| Compound | Functional | Reacting Ta-F bond length in reactant 1 [Å] | MBO of the reacting Ta–F bond in reactant 1 | Hirshfeld atomic charge on tantalum in reactant 1 [e] | d(B–H) of the reacting bond in the second reactant [Å] | Mayer bond order (MBO) of the reactive B–H bond in the second reactant | Hirshfeld charge on B in the second reactant [e] |
|---|---|---|---|---|---|---|---|
| the gas-phase ligand exchange TaH2F3 + BH3 → TaH3F2 + BH2F | ωB97X-D3(BJ) | 1.87 | 1.06 | 0.84 | 1.20 | 0.98 | 0.18 |